Calculated properties

Formula & System & Functional & Remark & Result \\
\hline
adsorbate-free Mo(110) & O atom (bonded to C) of intact adsorbed Co(CO)3(NO), coverage 0.89 per nm² & PBEsol ΔSCF on r²SCAN+rVV10 geometries & its lab check passed, but had no case like this; a charge-transfer final state, so the main line may lie higher & BE(O 1s) relative to the Fermi edge with single-line experimental calibration 532.45 eV \\
hydroxylated wurtzite ZnO(0001) surface with 5.6 OH per nm² in bridge sites & surface O atom (bonded to H and Zn, and to Al of the adsorbate; donating an H bond to O; 0.6 Å above the adsorbate-free surface's top heavy atom; one of 2 alike) beside reacted AlCl3 (split into AlCl2 (on O and Zn) and Cl (on Zn)), coverage 0.92 per nm² & HSE06 ΔSCF on r²SCAN+rVV10 geometries & its lab check passed, but had no case like this; the slab has an unscreened polarization field; the slab's own field lowers the top's lines by roughly 0.2 eV against the substrate's; other products may be lower & O 1s BE (vs. E_vac of the adsorbate-free surface, one-point calibration to experiment) 534.89 eV; O 1s CLS relative to the substrate component 1.78 eV \\
hydroxylated hexagonal La2O3(0001), with 10.0 OH per nm² & surface O atom (bonded to 2 La, and to Zr of the adsorbate; 0.2 Å below the adsorbate-free surface's top heavy atom) beside the adsorbed product of the step O-H* + Zr(NEtMe)4 → O-Zr(NEtMe)3* + HNEtMe, coverage 0.83 per nm² & r²SCAN ΔSCF on r²SCAN+rVV10 geometries & its lab check passed, but had no case like this; one of several forms of this termination; the surface is metastable, as it has a lower form; the product may have lower forms; a little less sure, as it converged slowly & O 1s BE (vs. E_vac of the adsorbate-free surface, one-point calibration to experiment) 532.72 eV \\
hydroxylated monoclinic HfO2(-111) surface (2.3 terminal OH/nm², 2.3 bridging OH/nm²) & surface O atom (bonded to 2 Hf, and to Zr of the adsorbate; 0.6 Å below the adsorbate-free surface's top heavy atom) beside the adsorbed product of the step O-H* + O-Zr(OH)3* → (O)2Zr(OH)2* + H2O (earlier: ZrCl4 binds at O-H and loses Cl as HCl, then H2O replaces the grafted group's Cl with OH, releasing HCl (three times)), coverage 0.76 per nm² & r²SCAN ΔSCF on r²SCAN+rVV10 geometries & its lab check passed, but had no case like this; the product may have lower forms & O 1s BE (vs. E_vac of the adsorbate-free surface, one-point calibration to experiment) 535.47 eV; O 1s CLS relative to the substrate component 0.27 eV; initial-state contribution to the O 1s core-level shift relative to the substrate peak 0.06 eV; O 1s core-level shift from the substrate line (final-state part only) 0.21 eV \\
hydroxylated (001) face of anatase-phase TiO2 bearing 4.7 terminal OH groups per square nanometer & O atom (in C3H8O2Ti; bonded to H and Ti; accepting an H bond from O, donating an H bond to O) of the adsorbed product of the step (O)2Ti(OiPr)2* + H2O → (O)2Ti(OH)(OiPr)* + iPrOH (earlier: Ti(OiPr)4 binds at O-H and loses OiPr as iPrOH, then the grafted group loses OiPr as iPrOH to another O-H), coverage 0.78 per nm² & r²SCAN ΔSCF on r²SCAN+rVV10 geometries & its lab check passed, but had no case like this; the real surface's full reconstruction is left out; the product may have lower forms & O 1s BE (vs. E_vac of the adsorbate-free surface, one-point calibration to experiment) 536.55 eV; O 1s CLS relative to the substrate component 0.89 eV; initial-state contribution to the O 1s core-level shift relative to the substrate peak -0.46 eV; O 1s core-level shift from the substrate line (final-state part only) 1.35 eV \\
Si0.5Ge0.5(100) passivated with OH on the Si end and H on the Ge end of every dimer, switching sides from one dimer to the next in the row & O atom (bonded to Ru, and to Si of the surface; one of 2 alike) of intact adsorbed RuO4, coverage 0.82 per nm² & r²SCAN ΔSCF on r²SCAN+rVV10 geometries & its lab check passed, but had no case like this; one random arrangement of the alloy; at best metastable, as a reacted form is lower; a bond of the surface opens; less sure, as electrons probably drifted into a level that the hole pulls down & O 1s BE (vs. E_vac of the adsorbate-free surface, one-point calibration to experiment) 534.91 eV \\
fluorinated bixbyite Y2O3(111), with 3.1 bridging F per nm² & surface O atom (bonded to 3 Y, and to Mo of the adsorbate; 0.2 Å below the adsorbate-free surface's top heavy atom) beside reacted MoO2Cl2 (split into ClMoO2 (on O and Y) and Cl (on Y)), coverage 0.52 per nm² & HSE06 ΔSCF on r²SCAN+rVV10 geometries & its lab check passed, but had no case like this; other products may be lower & O 1s BE (vs. E_vac of the adsorbate-free surface, one-point calibration to experiment) 536.57 eV; O 1s CLS relative to the substrate component 2.65 eV \\
dimerized Ge(100) (2×1) fully covered by OH/H pairs, one per dimer, with the OH groups in line along one side of the row & surface O atom (bonded to Ge, and to Ti of the adsorbate; level with the adsorbate-free surface's top heavy atom) beside the adsorbed product of the step O-H* + TiCl4 → O-TiCl3* + HCl, coverage 0.78 per nm² & HSE06 ΔSCF on r²SCAN+rVV10 geometries & its lab check passed, but had no case like this; the product may have lower forms & O 1s BE (vs. E_vac of the adsorbate-free surface, one-point calibration to experiment) 535.85 eV \\
(0001) surface of β-Si3N4 with OH and NH coverages of 6.0 and 6.0 nm⁻² & surface O atom (bonded to Si, and to Ti of the adsorbate; accepting an H bond from N; 0.1 Å above the adsorbate-free surface's top heavy atom) beside reacted Ti(NMe2)4 (turned into C8H25N4Ti (with H from the slab, on O)), coverage 0.67 per nm² & PBEsol ΔSCF on r²SCAN+rVV10 geometries & its lab check passed, but had no case like this; the surface is metastable, as it has a lower form; other products may be lower & O 1s BE (vs. E_vac of the adsorbate-free surface, one-point calibration to experiment) 535.62 eV \\
adsorbate-free Pd(111) & O atom (bonded to Mo) of intact adsorbed MoO2Cl2, coverage 0.95 per nm² & r²SCAN ΔSCF on r²SCAN+rVV10 geometries & its lab check passed, but had no case like this; at best metastable, as a reacted form is lower & BE(O 1s) relative to the Fermi edge with single-line experimental calibration 529.32 eV \\
hydroxylated (-111) surface of monoclinic ZrO2 with 4.5 bridging OH groups per nm² & surface O atom (bonded to H and Zr, and to Zn of the adsorbate; 0.4 Å above the adsorbate-free surface's top heavy atom) beside intact adsorbed ZnEt2, coverage 0.75 per nm² & HSE06 ΔSCF on r²SCAN+rVV10 geometries & its lab check passed, but had no case like this; a bond of the surface opens & O 1s BE (vs. E_vac of the adsorbate-free surface, one-point calibration to experiment) 535.87 eV; O 1s CLS relative to the substrate component 1.24 eV \\
α-cristobalite SiO2(101) with 4.9 single silanols per nm² & surface O atom (bonded to Si, and to W of the adsorbate; 0.1 Å above the adsorbate-free surface's top heavy atom) beside the adsorbed product of the step O-WF5* + H2O2 → O-WF4(OOH)* + HF (earlier: WF6 binds at O-H and loses F as HF), coverage 0.61 per nm² & r²SCAN ΔSCF on r²SCAN+rVV10 geometries & its lab check passed, but had no case like this; the product may have lower forms & O 1s BE (vs. E_vac of the adsorbate-free surface, one-point calibration to experiment) 538.16 eV; O 1s CLS relative to the substrate component 0.19 eV; initial-state contribution to the O 1s core-level shift relative to the substrate peak 0.95 eV; O 1s core-level shift from the substrate line (final-state part only) -0.76 eV \\
hydroxylated α-Al2O3(0001), with 15.3 bridging OH per nm² & surface O atom (bonded to 2 Al, and to Al of the adsorbate; level with the adsorbate-free surface's top heavy atom; one of 2 alike) beside the adsorbed product of the step O-H* + O-AlBr2* → (O)2AlBr* + HBr (earlier: AlBr3 monomer binds at O-H and loses Br as HBr), coverage 0.73 per nm² & PBEsol ΔSCF on r²SCAN+rVV10 geometries & its lab check passed, but had no case like this; the product may have lower forms & O 1s BE (vs. E_vac of the adsorbate-free surface, one-point calibration to experiment) 534.22 eV; O 1s CLS relative to the substrate component -0.12 eV \\
(111) facet of MgO, hydroxylated to 13.1 bridging OH per nm² & O atom (bonded to Mo; accepting an H bond from O; one of 2 alike) of intact adsorbed MoO2Cl2, coverage 1.09 per nm² & HSE06 ΔSCF on r²SCAN+rVV10 geometries & its lab check passed, but had no case like this; a bond of the surface opens; less sure, as electrons probably drifted into a level that the hole pulls down & O 1s BE (vs. E_vac of the adsorbate-free surface, one-point calibration to experiment) 534.35 eV; O 1s CLS relative to the substrate component 2.27 eV \\
Si(111), with one OH on each top Si atom & surface O atom (bonded to H and Si, and to Mo of the adsorbate; 0.1 Å below the adsorbate-free surface's top heavy atom; one of 2 alike) beside reacted MoO2Cl2 (split into Cl2MoO (on O) and O (on Si)), coverage 0.87 per nm² & r²SCAN ΔSCF on r²SCAN+rVV10 geometries & its lab check passed, but had no case like this; an idealized termination; other products may be lower & O 1s BE (vs. E_vac of the adsorbate-free surface, one-point calibration to experiment) 536.86 eV \\
orthorhombic Hf0.5Zr0.5O2 between W(001) electrodes with 6.0 more O per nm² & O atom (bonded to 2 W at 2.02 to 2.12 Å, 1 Zr at 2.17 Å and 1 La at 2.49 Å; bonded to the added La; 1.4 Å outside the electrode's outer plane that the polarization points towards) at La on Zr's site (2.7 Å into the orthorhombic Hf0.5Zr0.5O2 from the electrode's outer plane that the polarization points towards) in a stack & r²SCAN ΔSCF & atoms' shifts narrowly missed their lab check; one small model of the interface; the stack has a lower, rebuilt form; includes a wider rearrangement of the stack; the oxide's binding energies are probably too high & O 1s XPS peak position in binding energy (EF = 0, calibrated to one measured peak) 530.54 eV \\
bare Pt(111) & O atom (bonded to Mo, and to Pt of the surface) of intact adsorbed MoO2Cl2, coverage 0.94 per nm² & RPBE ΔSCF on r²SCAN+rVV10 geometries & its lab check passed, but had no case like this; partly dissociated, with a bond stretched by over 18% & BE(O 1s) relative to the Fermi edge with single-line experimental calibration 529.83 eV \\
bare GaN(10-10) surface & O atom (bonded to C, and to Ga of the surface) of intact adsorbed HCOOH, coverage 1.01 per nm² & HSE06 ΔSCF on r²SCAN+rVV10 geometries & its lab check passed, but had no case like this; at best metastable, as a reacted form is lower & O 1s BE (vs. E_vac of the adsorbate-free surface, one-point calibration to experiment) 535.29 eV \\
bare W(110) & O atom (bonded to C; one of 3 alike) of intact adsorbed W(CO)6, coverage 0.88 per nm² & PBEsol ΔSCF on r²SCAN+rVV10 geometries & its lab check passed, but had no case like this; partly dissociated, with a bond stretched by over 18%; at best metastable, as a reacted form is lower; a charge-transfer final state, so the main line may lie higher & BE(O 1s) relative to the Fermi edge with single-line experimental calibration 532.60 eV \\
amorphous HfO2/amorphous SiO2 stack sandwiched between TiN(001) electrodes with 1.7 additional oxygen atoms/nm² & O atom (bonded to 2 Si at 1.59 to 1.66 Å with an angle of 166°; 2.2 Å from the defect's centre; 4.0 Å into the amorphous SiO2 from the electrode's outer plane) at an O vacancy (2.0 Å into the amorphous SiO2 from the electrode's outer plane) in a stack & r²SCAN ΔSCF & atoms' shifts narrowly missed their lab check; one small model of the interface; the stack has a lower, rebuilt form; the oxide's binding energies are probably too high & O 1s XPS peak position in binding energy (EF = 0, calibrated to one measured peak) 531.62 eV \\
bare β-Ga2O3 (010) surface & surface O atom (bonded to 4 Ga; 1.6 Å below the adsorbate-free surface's top heavy atom) beside intact adsorbed MoF6, coverage 0.73 per nm² & PBEsol ΔSCF on r²SCAN+rVV10 geometries & its lab check passed, but had no case like this; the surface is metastable, as it has a lower form; partly dissociated, with a bond stretched by over 18%; at best metastable, as a reacted form is lower; a bond of the surface opens & O 1s BE (vs. E_vac of the adsorbate-free surface, one-point calibration to experiment) 536.84 eV; O 1s CLS relative to the substrate component 0.42 eV \\
bare zinc-blende ZnS(110) & O atom (bonded to H and C, and to Zn of the surface; donating an H bond to S) of intact adsorbed MeOH, coverage 0.82 per nm² & PBEsol ΔSCF on r²SCAN+rVV10 geometries & its lab check passed, but had no case like this & O 1s BE (vs. E_vac of the adsorbate-free surface, one-point calibration to experiment) 538.82 eV \\
hydroxylated cubic bixbyite In2O3(111) (3.4 bridging OH/nm²) & surface O atom (bonded to H and In, and to Si of the adsorbate; 0.8 Å above the adsorbate-free surface's top heavy atom) beside the adsorbed product of the step O-H* + Si2Cl6 → O-Si(SiCl3)Cl2* + HCl (SiCl3 = trichlorosilyl), coverage 0.56 per nm² & PBEsol ΔSCF on r²SCAN+rVV10 geometries & its lab check passed, but had no case like this; the product may have lower forms & O 1s BE (vs. E_vac of the adsorbate-free surface, one-point calibration to experiment) 536.43 eV; O 1s CLS relative to the substrate component 2.37 eV \\